Computed values

interstitially incorporated O₂ molecule in underdense amorphous InGaZnO₄ (density 5.24 g cm⁻³), charge -2, as a peroxide ion, with O bonded to Zn at 2.03 Å, Zn at 2.05 Å, and O bonded to Zn at 1.95 Å, In at 2.27 Å, Zn at 2.42 Å by r2SCAN meta-GGA (remark: a learned potential made the glass) => d(O–O) 1.513 Å, wavenumber of the highest harmonic normal mode of the defect in a frozen host 821 cm^-1, average Bader charge of those O atoms -0.71 e